largely disordered Zr<sub>3</sub>Pt on top of Al<sub>2</sub>O<sub>3</sub>, interfacial oxygen 4.5 nm⁻²
functional: DFT (r2SCAN)
remark: a learned potential made the glass
work function of the parted electrode: 3.566 eV